With r2SCAN+rVV10, we obtain for orthorhombic Ba1 Mn1 Si1 [Cmcm, #63] a magnetic moment of 0.00 Bohr magnetons per atom. With DFT (r2SCAN), we obtain for LiRa2Fe2N3 [C2/c] a magnetic moment of 0.00 Bohr magnetons per atom.